First-principles data

compound  symmetry  case  theory  result
TaV5C4  -  (100) film, about 12 Å thick (on the ordered crystal's own axes), with W for the outermost V  MS0  electronic density of states near the Fermi level (within about 0.2 eV) 0.603 states/eV per atom
InSn3Te4  P4/mmm, #123  substitutional Pb impurity at the Sn site (site 1 of 2), 1 of 12 replaced  HSE12s  electronic density of states near the Fermi level (within about 0.4 eV) 0.210 states/eV per atom